Task: estimate the r2SCAN+rVV10 result for orthorhombic Zn₂TaN₃ in Pmc2₁.
Answer: shear modulus 50 GPa and Young's modulus 133 GPa

Task: estimate the r2SCAN meta-GGA result for hexagonal NdMgGa in P6̄2m.
Answer: density 5.45 g/cm³, energy above competing phases -60 meV/atom and states at Fermi level 0.11 per eV per atom